Calculated properties

crystal; symmetry; method; cell parameter a [angstrom]; lattice constant b [angstrom]; lattice parameter c [angstrom]
ZnS; Cm; PBE; 6.664; 11.54; 15.89